La2NiLiSb4 [P-4m2], -2% biaxial strain in the (100) plane by DFT (PBE) → atomic volume 24.5 A^3/atom
titanium(IV) oxide [Pnma] by DFT (PBEsol) (remark: without LO-TO splitting) → ω$_{max}$(Γ) 1006 1/cm [lab value: TiO2 (rutile, P42/mnm): highest zone-centre phonon 826 cm⁻¹ (B2g, highest Raman-active mode)]